First-principles data

Calculations on a silicon-on-gallium substitution in BaGa2H2 (space group P-3m1) (on 1 of 12 sublattice sites) with DFT-r2SCAN (remark: doubtful) yield an average distance from the dopant atom to the nearest neighboring atom of 1.557 angstrom.

With DFT-r2SCAN, we obtain for H substituting for O (5-fold site) in RbNa2BO3 (space group Pmmn) (16.7% H) an average distance from the dopant atom to the nearest neighboring atom of 1.253 angstrom and a relative change in mean atomic volume of 34.32 %.

Calculations on a tellurium-on-bromine substitution in vacancy-ordered double perovskite K2PtBr6 (on 1 of 24 sublattice sites) with DFT (LDA) yield an average distance from the dopant atom to the nearest neighboring atom of 2.697 angstrom and a relative change in mean atomic volume of -0.521 %.

Calculations on a silicon-on-boron substitution (site 4 of 6) in B3N2P (space group Cm) (on 1 of 18 sublattice sites) with DFT-PBE yield an average distance from the dopant atom to the nearest neighboring atom of 1.677 angstrom and a relative change in mean atomic volume of 6.625 %.

With DFT-PBEsol, we obtain for an oxygen-on-hydrogen substitution (1-fold site) in LiAlH4 (space group Cmm2) (12.5% O doping, +0.75% biaxial strain in the (110) plane) an average distance from the dopant atom to the nearest neighboring atom of 1.788 angstrom and a relative change in mean atomic volume of -5.919 %.

Calculations on a nitrogen-on-oxygen substitution (1-fold site) in VMoO5 (space group P4/n) (with 10% nitrogen) with DFT-r2SCAN yield an average distance from the dopant atom to the nearest neighboring atom of 1.583 angstrom.

Calculations on a nitrogen-on-oxygen substitution (site 5 of 6) in ordered Sn0.5Si0.5O2 (space group P2) (with 4.17% nitrogen) with DFT-PBEsol yield an average distance from the dopant atom to the nearest neighboring atom of 1.769 angstrom and a relative change in mean atomic volume of -1.514 %.

With r2SCAN+D3(BJ), we obtain for a nitrogen-on-oxygen substitution (3-fold site) in ScHO2 (space group Cmc2_1) (with 6.25% nitrogen) (remark: doubtful: the cells may differ in a second way, such as a distortion that only some of them made, so their differences needn't come from the stated change) an average distance from the dopant atom to the nearest neighboring atom of 1.042 angstrom and a relative change in mean atomic volume of 0.721 %.

Calculations on a sulfur-on-arsenic substitution in AgPAsI (space group Pmm2) (on 1 of 8 sublattice sites) with DFT-PBEsol yield an average distance from the dopant atom to the nearest neighboring atom of 1.983 angstrom and a relative change in mean atomic volume of 2.422 %.

Calculations on an arsenic-on-oxygen substitution (site 5 of 7) in SnP2O7 (space group P-1) (on 1 of 28 sublattice sites) with DFT-PBE yield an average distance from the dopant atom to the nearest neighboring atom of 2.277 angstrom and a relative change in mean atomic volume of 2.657 %.